At the r²SCAN level, PdPtS2 [P-3m1, #164] shows a mean atomic volume of 17 Å³/atom.

At the PET-OMat-S (machine-learned potential) level, iron(III) tantalate (FeTaO4) [C2/m, #12] shows a mean atomic volume of 13 Å³/atom.

At the PET-OMat-S (machine-learned potential) level, AuAlS2 [R3m, #160] shows a mean atomic volume of 24 Å³/atom.

At the LDA level, Si5Ge7 [Cm, #8] (at 3 GPa) shows a mean atomic volume of 20 Å³/atom.

According to PET-OMAD-S+D3(BJ) (machine-learned potential), GeSc2TiO6 [R3, #146] (-1% biaxial strain in the (0001) plane) has a mean atomic volume of 11 Å³/atom.

At the SevenNet-0 (machine-learned potential) level, In3AlO6 [R3, #146] (R3 order with 50% unlike pairs) shows a mean atomic volume of 12 Å³/atom.

At the r²SCAN level, InGa2As3 [Imm2, #44] (+1% biaxial strain in the (010) plane) shows a mean atomic volume of 25 Å³/atom.

According to PBEsol, Ga8PAs6Sb [Pmm2, #25] (+2% biaxial strain in the (001) plane) has a mean atomic volume of 24 Å³/atom.

At the LDA level, Sc2GaAlO6 [P-6m2, #187] (at 4 GPa) shows a mean atomic volume of 10 Å³/atom.

At the SevenNet-0 (machine-learned potential) level, Pb2TiSnO6 [P4/mmm, #123] shows a mean atomic volume of 13 Å³/atom.

At the PET-OMat-S (machine-learned potential) level, TiTa [P3m1, #156] shows a mean atomic volume of 18 Å³/atom.

At the GFN1-xTB (tight binding) level, Ga3PAs2 [P3m1] (+1% biaxial strain in the (0001) plane) shows a mean atomic volume of 24 Å³/atom.

According to PBE, Cu6AuSn [P4/mmm, #123] has a mean atomic volume of 14 Å³/atom.

At the r2SCAN+D3(BJ) level, InB5N4P2 [Amm2, #38] shows a mean atomic volume of 13 Å³/atom.

At the SevenNet-l3i5 (machine-learned potential) level, GaAlP2 [P3m1] (+1.2% biaxial strain in the (11-20) plane) shows a mean atomic volume of 21 Å³/atom.

According to Tersoff (force field), Ge3Si [Cm] (+3% biaxial strain in the (001) plane) has a mean atomic volume of 23 Å³/atom.